| compound | space group | case | method | computed bandgap [eV] |
|---|---|---|---|---|
| Cs2AgCl | P4/mmm | - | r2SCAN | 1.0 |
| Ba3GeS3O2 | Cmm2 | - | HSE06 | 3.7 |
| NaGaO2 | R-3m | - | DD-RSH-CAM | 6.9 |
| K<sub>2</sub>ZnZrS<sub>4</sub> | P2/m | - | HSE06 | 1.7 |
| BaSrCaS<sub>3</sub> | C2/m | - | HSE06 | 3.2 |
| RbRhF6 | R-3m | - | HSEsol | 1.9 |
| TaAu<sub>5</sub> | C2/m | ε<sub>biax</sub> = +3% in the (001) plane | r2SCAN+D3(BJ)-ATM | 0.0 |
| Zr4MgSn | I422 | on the lattice of Zr4AlSn | LDA | 0.0 |